{"compound": "KH2F3", "space_group": "C2/c", "method": "r2SCAN", "absolute value of the nuclear quadrupole coupling constant of hydrogen [MHz]": 0.113, "highest H NQR frequency [MHz]": 0.086}
{"compound": "Y3PdZn3", "space_group": "Imm2", "method": "r2SCAN", "net magnetization [T]": 0.037, "spin polarization of the density of states at the Fermi level [%]": 8}